According to r²SCAN on HSE06 geometries, the vacancy-magnesium pair (V_O–Mg_In) in bixbyite In2O3 (No. 206) (charge +2, spin 1/2, on the In site with 6 O at a mean 2.19 Å, about C1 symmetry, nucleus: In with 6 O at 2.15 to 2.26 Å, 2.26 Å from the atom with the most spin) has a quadrupolar coupling constant CQ of ¹¹⁵In of 134 MHz and an integrated spin magnetization in the atom's Voronoi volume of -0.004 electrons.
At the r²SCAN on HSE06 geometries level, a chromium-for-gallium substitution in InGaZnO4 (No. 10) (Ga and Zn ordered in rows, charge 0, spin 3/2, about Cs symmetry, nucleus: In with 6 O at 2.16 to 2.25 Å, 3.67 Å from the atom with the most spin) shows a quadrupolar coupling constant CQ of ¹¹⁵In of 198 MHz and an integrated spin magnetization in the atom's Voronoi volume of 0.003 electrons.